First-principles data

gaseous B(OiPr)3, name: triisopropoxyborane
functional: ωB97M-V//ωB97X-D3(BJ)
O 2p share of the orbital emptied by vertical ionization: 70 %
C 2p share of the orbital emptied by vertical ionization: 20 %
H 1s share of the orbital emptied by vertical ionization: 7 %
root-mean-square radius of the orbital emptied by vertical ionization: 2.1 Å

gaseous ZrCl3(OMe), name: trichloro(methoxo)zirconium
functional: ωB97M-V//ωB97X-D3(BJ)
O 2p share of the orbital emptied by vertical ionization: 46 %
Cl 3p share of the orbital emptied by vertical ionization: 37 %
H 1s share of the orbital emptied by vertical ionization: 9 %
C 2p share of the orbital emptied by vertical ionization: 6 %
root-mean-square radius of the orbital emptied by vertical ionization: 2.2 Å

gaseous SiMe3(OiPr), name: isopropoxytrimethylsilane
functional: ωB97M-V//ωB97X-D3(BJ)
O 2p share of the orbital emptied by vertical ionization: 50 %
C 2p share of the orbital emptied by vertical ionization: 38 %
root-mean-square radius of the orbital emptied by vertical ionization: 1.9 Å

gaseous Mg(OMe)2, name: dimethoxomagnesium
functional: ωB97M-V//ωB97X-D3(BJ)
O 2p share of the orbital emptied by vertical ionization: 77 %
H 1s share of the orbital emptied by vertical ionization: 15 %
C 2p share of the orbital emptied by vertical ionization: 6 %
root-mean-square radius of the orbital emptied by vertical ionization: 2.5 Å

gaseous OEt, name: ethoxyl radical
functional: ωB97M-V//ωB97X-D3(BJ)
remark: a structure keeps a stray imaginary mode
O 2p share of the orbital emptied by vertical ionization: 77 %
C 2p share of the orbital emptied by vertical ionization: 13 %
H 1s share of the orbital emptied by vertical ionization: 7 %
root-mean-square radius of the orbital emptied by vertical ionization: 1.3 Å

gaseous AsO2F, name: fluorodioxoarsenic
functional: ωB97M-V//ωB97X-D3(BJ)
O 2p share of the orbital emptied by vertical ionization: 94 %
root-mean-square radius of the orbital emptied by vertical ionization: 1.3 Å

gaseous CF3O, name: trifluoromethoxy radical
functional: ωB97M-V//ωB97X-D3(BJ)
O 2p share of the orbital emptied by vertical ionization: 83 %
F 2p share of the orbital emptied by vertical ionization: 16 %
root-mean-square radius of the orbital emptied by vertical ionization: 1.1 Å

gaseous P(O)H, name: hydridooxophosphorus
functional: ωB97M-V//ωB97X-D3(BJ)
O 2p share of the orbital emptied by vertical ionization: 46 %
P 3p share of the orbital emptied by vertical ionization: 22 %
H 1s share of the orbital emptied by vertical ionization: 18 %
P 3s share of the orbital emptied by vertical ionization: 11 %
root-mean-square radius of the orbital emptied by vertical ionization: 1.5 Å

gaseous FeO(OH)2, name: dihydroxooxoiron
functional: ωB97M-V//ωB97X-D3(BJ)
remark: spin-contaminated
O 2p share of the orbital emptied by vertical ionization: 88 %
Fe 3d share of the orbital emptied by vertical ionization: 10 %
root-mean-square radius of the orbital emptied by vertical ionization: 1.2 Å

gaseous In(OH)3, name: trihydroxoindium
functional: ωB97M-V//ωB97X-D3(BJ)
O 2p share of the orbital emptied by vertical ionization: 98 %
root-mean-square radius of the orbital emptied by vertical ionization: 1.6 Å

gaseous SnOCl2, name: dichlorooxotin
functional: ωB97M-V//ωB97X-D3(BJ)
O 2p share of the orbital emptied by vertical ionization: 90 %
Cl 3p share of the orbital emptied by vertical ionization: 5 %
root-mean-square radius of the orbital emptied by vertical ionization: 1.2 Å

gaseous GeF(OH)3, name: fluorotrihydroxygermane
functional: ωB97M-V//ωB97X-D3(BJ)
O 2p share of the orbital emptied by vertical ionization: 97 %
root-mean-square radius of the orbital emptied by vertical ionization: 1.8 Å

gaseous SiCl3(OCH2CF3), name: trichloro(2,2,2-trifluoroethoxy)silane
functional: ωB97M-V//ωB97X-D3(BJ)
O 2p share of the orbital emptied by vertical ionization: 46 %
Cl 3p share of the orbital emptied by vertical ionization: 41 %
H 1s share of the orbital emptied by vertical ionization: 8 %
C 2p share of the orbital emptied by vertical ionization: 4 %
root-mean-square radius of the orbital emptied by vertical ionization: 2.0 Å

gaseous Zr(OMe)4(OH2), name: aquatetramethoxozirconium
functional: ωB97M-V//ωB97X-D3(BJ)
O 2p share of the orbital emptied by vertical ionization: 78 %
H 1s share of the orbital emptied by vertical ionization: 14 %
C 2p share of the orbital emptied by vertical ionization: 6 %
root-mean-square radius of the orbital emptied by vertical ionization: 2.3 Å

gaseous SiO(OH)2, name: dihydroxooxosilicon
functional: ωB97M-V//ωB97X-D3(BJ)
O 2p share of the orbital emptied by vertical ionization: 92 %
Si 3p share of the orbital emptied by vertical ionization: 6 %
root-mean-square radius of the orbital emptied by vertical ionization: 1.2 Å

gaseous Sn(OH)4, name: tetrahydroxotin
functional: ωB97M-V//ωB97X-D3(BJ)
O 2p share of the orbital emptied by vertical ionization: 97 %
root-mean-square radius of the orbital emptied by vertical ionization: 2.1 Å

gaseous O2, name: oxygen
functional: ωB97M-V//ωB97X-D3(BJ)
O 2p share of the orbital emptied by vertical ionization: 100 %
root-mean-square radius of the orbital emptied by vertical ionization: 1.0 Å

gaseous BH2(OEt), name: ethoxyborane
functional: ωB97M-V//ωB97X-D3(BJ)
O 2p share of the orbital emptied by vertical ionization: 40 %
H 1s share of the orbital emptied by vertical ionization: 37 %
B 2p share of the orbital emptied by vertical ionization: 12 %
C 2p share of the orbital emptied by vertical ionization: 5 %
root-mean-square radius of the orbital emptied by vertical ionization: 1.6 Å

gaseous Ga(O2CH)3, name: tris(formato)gallium
functional: ωB97M-V//ωB97X-D3(BJ)
O 2p share of the orbital emptied by vertical ionization: 94 %
root-mean-square radius of the orbital emptied by vertical ionization: 2.2 Å

gaseous OF, name: oxygen monofluoride
functional: ωB97M-V//ωB97X-D3(BJ)
O 2p share of the orbital emptied by vertical ionization: 79 %
F 2p share of the orbital emptied by vertical ionization: 21 %
root-mean-square radius of the orbital emptied by vertical ionization: 0.9 Å

gaseous MgCl(OtBu), name: (tert-butoxo)chloromagnesium
functional: ωB97M-V//ωB97X-D3(BJ)
O 2p share of the orbital emptied by vertical ionization: 66 %
C 2p share of the orbital emptied by vertical ionization: 24 %
H 1s share of the orbital emptied by vertical ionization: 4 %
root-mean-square radius of the orbital emptied by vertical ionization: 1.5 Å

gaseous ZrOCl2, name: dichlorooxozirconium
functional: ωB97M-V//ωB97X-D3(BJ)
O 2p share of the orbital emptied by vertical ionization: 65 %
Cl 3p share of the orbital emptied by vertical ionization: 28 %
Zr 4d share of the orbital emptied by vertical ionization: 5 %
root-mean-square radius of the orbital emptied by vertical ionization: 1.9 Å

gaseous SbO2(OH), name: hydroxodioxoantimony
functional: ωB97M-V//ωB97X-D3(BJ)
O 2p share of the orbital emptied by vertical ionization: 96 %
root-mean-square radius of the orbital emptied by vertical ionization: 1.2 Å

gaseous SnCl3(OCH2CF3), name: trichloro(2,2,2-trifluoroethoxo)tin
functional: ωB97M-V//ωB97X-D3(BJ)
O 2p share of the orbital emptied by vertical ionization: 70 %
C 2p share of the orbital emptied by vertical ionization: 8 %
Cl 3p share of the orbital emptied by vertical ionization: 6 %
F 2p share of the orbital emptied by vertical ionization: 6 %
H 1s share of the orbital emptied by vertical ionization: 5 %
root-mean-square radius of the orbital emptied by vertical ionization: 1.6 Å

gaseous Hmmp, name: 1-methoxy-2-methyl-2-propanol
functional: ωB97M-V//ωB97X-D3(BJ)
O 2p share of the orbital emptied by vertical ionization: 62 %
C 2p share of the orbital emptied by vertical ionization: 28 %
H 1s share of the orbital emptied by vertical ionization: 6 %
root-mean-square radius of the orbital emptied by vertical ionization: 1.6 Å

gaseous Pb(OH)3, name: trihydroxolead
functional: ωB97M-V//ωB97X-D3(BJ)
O 2p share of the orbital emptied by vertical ionization: 52 %
Pb 6s share of the orbital emptied by vertical ionization: 28 %
Pb 6p share of the orbital emptied by vertical ionization: 14 %
root-mean-square radius of the orbital emptied by vertical ionization: 2.0 Å

gaseous MgCl(OEt), name: chloro(ethoxo)magnesium
functional: ωB97M-V//ωB97X-D3(BJ)
O 2p share of the orbital emptied by vertical ionization: 71 %
H 1s share of the orbital emptied by vertical ionization: 18 %
C 2p share of the orbital emptied by vertical ionization: 7 %
root-mean-square radius of the orbital emptied by vertical ionization: 1.4 Å

gaseous SiCl3(OAc), name: (acetato)trichlorosilane
functional: ωB97M-V//ωB97X-D3(BJ)
O 2p share of the orbital emptied by vertical ionization: 81 %
C 2p share of the orbital emptied by vertical ionization: 9 %
Cl 3p share of the orbital emptied by vertical ionization: 6 %
root-mean-square radius of the orbital emptied by vertical ionization: 1.6 Å

gaseous Bi(OMe)3, name: trimethoxobismuth
functional: ωB97M-V//ωB97X-D3(BJ)
O 2p share of the orbital emptied by vertical ionization: 76 %
H 1s share of the orbital emptied by vertical ionization: 13 %
C 2p share of the orbital emptied by vertical ionization: 5 %
root-mean-square radius of the orbital emptied by vertical ionization: 1.8 Å

gaseous SiCl3(OtBu), name: (tert-butoxy)trichlorosilane
functional: ωB97M-V//ωB97X-D3(BJ)
O 2p share of the orbital emptied by vertical ionization: 45 %
C 2p share of the orbital emptied by vertical ionization: 29 %
Cl 3p share of the orbital emptied by vertical ionization: 17 %
H 1s share of the orbital emptied by vertical ionization: 5 %
root-mean-square radius of the orbital emptied by vertical ionization: 2.0 Å

gaseous SiCl3(O2CH), name: trichloro(formato)silane
functional: ωB97M-V//ωB97X-D3(BJ)
O 2p share of the orbital emptied by vertical ionization: 79 %
Cl 3p share of the orbital emptied by vertical ionization: 10 %
H 1s share of the orbital emptied by vertical ionization: 8 %
root-mean-square radius of the orbital emptied by vertical ionization: 1.6 Å

gaseous Si(nPr)(OMe)3, name: trimethoxy(propyl)silane
functional: ωB97M-V//ωB97X-D3(BJ)
O 2p share of the orbital emptied by vertical ionization: 42 %
C 2p share of the orbital emptied by vertical ionization: 41 %
H 1s share of the orbital emptied by vertical ionization: 10 %
root-mean-square radius of the orbital emptied by vertical ionization: 2.2 Å